First-principles data

Crystal & Space group & System & Theory & Result \\
\hline
Ni & Fm-3m & interstitial F at the 1/2⟨110⟩ edge dislocation, Burgers vector 1/2⟨110⟩, line along ⟨112⟩, glide plane (111), one defect per 8.7 Å of line & RPBE & nearest-neighbor distance of F in the bulk 1.9 angstrom; q_Löwdin(F), bulk -0.56 e; Hirshfeld moment on the F atom in the bulk crystal 0.09 μ_B \\
Al & Fm-3m & interstitial F at the 1/2⟨110⟩ 60° dislocation, Burgers vector 1/2⟨110⟩, line along ⟨110⟩, glide plane (111), one defect per 8.5 Å of line & PBEsol & nearest-neighbor distance of F in the bulk 2.01 angstrom; q_Löwdin(F), bulk -0.38 e \\